First-principles data

## non-crystalline In-Ga oxide of metal composition In:Ga = 1:2, Ga atom (bonded to 4 O; 3.56 Å from the defect) at an O vacancy (charge +2; the missing O was bonded to 3 In and 1 Ga; nearest metals In at 2.3 Å, In at 2.3 Å, Ga at 2.5 Å, In at 2.9 Å and Ga at 3.6 Å)
DFT-r2SCAN results
remark: not checked against measurements; a learned potential made the glass; includes a lasting rearrangement of the glass; without the cell's charged background, about 0.2 eV higher per unit of positive charge; with the core hole its sign may differ
Ga 1s binding energy shift in the initial-state approximation, relative to the Ga mean in the pristine film: -0.03 eV
initial-state Ga 1s core-level binding energy shift relative to the same atom in the defect-free structure: 0.15 eV

## In-Ga-Zn oxide (amorphous, 1:4:1 metal atomic ratio), Ga atom (bonded to 5 O; 3.03 Å from the defect) at an O vacancy holding two H (charge +2; as one H on metal and a hydroxyl; the missing O was bonded to 2 Ga and 1 Zn; nearest metals Ga at 1.8 Å, Ga at 1.9 Å, Zn at 2.6 Å, Ga at 2.9 Å and Ga at 3.7 Å)
DFT-r2SCAN results
remark: not checked against measurements; a learned potential made the glass; without the cell's charged background, about 0.2 eV higher per unit of positive charge; with the core hole its sign may differ
Ga 1s binding energy shift in the initial-state approximation, relative to the Ga mean in the pristine film: 0.81 eV
initial-state Ga 1s core-level binding energy shift relative to the same atom in the defect-free structure: 0.47 eV